Simulation summary

Q: What does LDA give for the (100) AlB₂PAs₂ surface (#44) (5.3 Å slab)?
A: The electron work function is 5.42 eV.

Task: estimate the HSE result for the (010) HfCoSi surface (#62) (9.5 Å slab).
Answer: electron work function 4.51 eV

Q: What does r²SCAN give for the (100) surface of YNiSiN (P4/nmm) (5.4 Å film)?
A: The electron work function is 3.44 eV.

Task: estimate the r²SCAN result for the (101) Ta₅RhPt₄ surface (#123) (5.5 Å slab).
Answer: electron work function 4.66 eV